HSE06 band edges on the r2SCAN+rVV10 line-up gives a polar o-phase (Pca21) Hf0.5Zr0.5O2 (111) layer between two grounded Pt (111) contacts (6 cation planes thick, ordered alloy, fcc Pt strained to fit the film, abrupt single-domain model, polarization counted from cubic fluorite, with 1/2 O added for each outermost cation at its top interface, polarized away from the top interface) (remark: this method missed its lab check; an electrode reconstructed) an electron barrier Φe at the interface with negative bound polarization charge of 3.62 eV, an electron SBH at the interface on the head side of the polarization vector of 2.84 eV, a hole injection barrier at the electrode from which the polarization points away of 2.11 eV and a hole Schottky barrier height with polarization pointing toward the interface of 2.88 eV.
PBEsol with a finer k-mesh on r2SCAN+rVV10 geometries predicts that the short-circuited W(110)/Pca2_1-ZrO2(001)/W(110) heterostructure (d = 8 cation planes, bcc W electrodes pseudomorphically strained to the film, abrupt single-domain model, fluorite-referenced polarization (cubic reference), per top-interface outermost cation −1/2 O, +1/2 N, polarization facing the top interface) (remark: the same calculation in HSE06 missed its lab check) has an electron barrier Φe at the interface with negative bound polarization charge of 1.28 eV, an electron SBH at the interface on the head side of the polarization vector of 1.12 eV, a hole injection barrier at the electrode from which the polarization points away of 2.58 eV and a hole Schottky barrier height with polarization pointing toward the interface of 2.74 eV.
RPBE on r2SCAN+rVV10 geometries gives a shorted capacitor of wurtzite Al0.67Sc0.33N (0001) between Ti-ended TiN(111) electrodes (8 cation planes thick, ordered alloy with zigzag chains of the rarer cation, rock-salt TiN strained to fit the film, single domain, with Ga in place of all the outermost cations at its top interface, polarized toward the top interface) (remark: the same calculation in HSE06 missed its lab check; the electrode is strained by up to 5.6%; an interface reacted) an electron barrier Φe at the interface with negative bound polarization charge of 0.43 eV, an electron SBH at the interface on the head side of the polarization vector of 0.52 eV, a hole injection barrier at the electrode from which the polarization points away of 2.46 eV and a hole Schottky barrier height with polarization pointing toward the interface of 2.36 eV.
HSE06 band edges on the r2SCAN+rVV10 line-up predicts that the short-circuited W(110)/Pca2_1-Hf0.5Zr0.5O2(001)/W(110) heterostructure (8 cation planes thick, ordered alloy, bcc W strained to fit the film, single domain, polarization counted from cubic fluorite, with Ga in place of all the outermost cations and 1/2 O removed for each outermost cation at its top interface, polarized away from the top interface) (remark: this method missed its lab check; an interface reacted) has an electron barrier Φe at the interface with negative bound polarization charge of 3.33 eV, an electron SBH at the interface on the head side of the polarization vector of 2.46 eV, a hole injection barrier at the electrode from which the polarization points away of 2.44 eV and a hole Schottky barrier height with polarization pointing toward the interface of 3.31 eV.
LDA on r2SCAN+rVV10 geometries predicts that (0001)-oriented wurtzite AlN between shorted (001)-oriented silver electrodes (single-domain film of 8 cation layers, abrupt interfaces, fcc-Ag coherently strained to the film) (remark: the same calculation in HSE06 missed its lab check; the electrode is strained by up to 7.0%; an electrode reconstructed) has an electron barrier Φe at the interface with negative bound polarization charge of 3.53 eV, an electron SBH at the interface on the head side of the polarization vector of 2.14 eV, a hole injection barrier at the electrode from which the polarization points away of 0.75 eV and a hole Schottky barrier height with polarization pointing toward the interface of 2.14 eV.
HSE06 band edges on the r2SCAN+rVV10 line-up predicts that the short-circuited Ru(0001)/Pca2_1-ZrO2(111)/Ru(0001) heterostructure (6 cation planes thick, hcp Ru strained to fit the film, abrupt single-domain model, polarization counted from cubic fluorite, with 1 O removed for each outermost cation at its top interface, polarized toward the top interface) (remark: this method missed its lab check) has an electron barrier Φe at the interface with negative bound polarization charge of 1.93 eV, an electron SBH at the interface on the head side of the polarization vector of 1.60 eV, a hole injection barrier at the electrode from which the polarization points away of 3.58 eV and a hole Schottky barrier height with polarization pointing toward the interface of 3.90 eV.
RPBE on r2SCAN+rVV10 geometries gives the Pt(001)/BaTiO3(001)/SrRuO3(001) capacitor, listed top to bottom, with SrO-ended SrRuO3 and tetragonal P4mm BaTiO3, in short circuit (17 cation layers ending in TiO2, cubic perovskite SrRuO3 and fcc Pt coherently strained to the film, ideal abrupt interfaces, single-domain, P ↓) (remark: the same calculation in HSE06 missed its lab check; sensitive to spin; a band edge is near the Fermi level in r2SCAN+rVV10, so carriers may spill into the film) an electron barrier Φe at the interface with negative bound polarization charge of 0.29 eV, an electron SBH at the interface on the head side of the polarization vector of 0.04 eV, a hole injection barrier at the electrode from which the polarization points away of 1.61 eV and a hole Schottky barrier height with polarization pointing toward the interface of 1.86 eV.
PBEsol with a finer k-mesh on r2SCAN+rVV10 geometries gives a polar o-phase (Pca21) Hf0.5Zr0.5O2 (111) layer between two grounded Ir (111) contacts (6 cation planes thick, ordered alloy, fcc Ir strained to fit the film, abrupt single-domain model, polarization counted from cubic fluorite, with 1/2 O removed and 1/2 F added for each outermost cation at its top interface, polarized toward the top interface) (remark: the same calculation in HSE06 missed its lab check) an electron barrier Φe at the interface with negative bound polarization charge of 1.78 eV, an electron SBH at the interface on the head side of the polarization vector of 1.76 eV, a hole injection barrier at the electrode from which the polarization points away of 2.20 eV and a hole Schottky barrier height with polarization pointing toward the interface of 2.23 eV.